We ran PBE+D3(BJ) on Re<sub>Mo</sub> in ordered W<sub>0.5</sub>Mo<sub>0.5</sub>S<sub>2</sub> (P-6m2) (1/4 substitution) (remark: doubtful) and found that its total spin magnetic moment of the cell is 0.122 μ_B and its largest atomic spin magnetic moment is 0.052 μ_B.
When V<sub>Sb</sub>[0] in ordered AlP<sub>0.25</sub>As<sub>0.5</sub>Sb<sub>0.25</sub> (Pmm2) (periodic cell with 32 atoms) is calculated with DFT (PBEsol), the total spin magnetic moment of the cell is 0.994 μ_B.